First-principles data

Crystal, System, Method, Remark, "Bulk-to-free-surface segregation energy of a substitutional solute, bulk CoSi2 to CoSi2 fracture surface (negative ⇒ segregation favoured) [eV]"
tungsten substituted for silicon at the coincidence interface between silicon-terminated CoSi2(111) and nitrogen-terminated WC-structured TaN(0001), "one solute atom per 0.86 nm², matched at 7:12 surface cells, rotated by 10.9°, TaN strained by -2.2% and -2.2%", r2SCAN, "not checked against measurements; an idealized interface, with no sites tried inside the TaN; a lower structure may exist; the clean interface may be only metastable; the conductor would break within itself first; the fracture surfaces are metastable", -0.32